## TiTa$_2$Se$_4$ (010) surface (space group C2/m), 8.5 Å thick
DFT-HSE06 results
remark: doubtful: it includes the strain energy of another functional's geometry
surface energy per unit area: 1.02 J/m^2